DFT (r2SCAN) run on low-density a-InGaZnO₄ (ρ = 4.75 g/cm³), Ga atom (bonded to 4 O; 3.01 Å from the defect) at an O vacancy (charge +2; the missing O was bonded to 1 In and 2 Ga; nearest metals In at 2.0 Å, Ga at 2.7 Å, Ga at 3.0 Å, Ga at 3.2 Å and Ga at 3.7 Å) (remark: such values missed their lab check; a learned potential made the glass; includes a lasting rearrangement of the glass) finished: C_Q(⁷¹Ga) = 27.9 MHz, quadrupole asymmetry parameter η = 0.43